compound  symmetry  system  theory  remark  result
monoclinic Li2MnO3  -  uniaxial strain ∥ [100]: +1.5%, transverse dimensions constant  DFT (PBEsol)  not the ground state  mean nearest-neighbour (NN) spacing 1.939 Å; minimum distance from O to its nearest neighbors 1.894 Å; d_max from O to its first coordination shell 2.172 Å
CPtSiSn  P3m1, #156  lattice fixed to that of PbSiCSn  rev-vdW-DF2  -  mean nearest-neighbour (NN) spacing 2.142 Å; average distance from the Pt site to the atoms in its nearest-neighbour shell 2.897 Å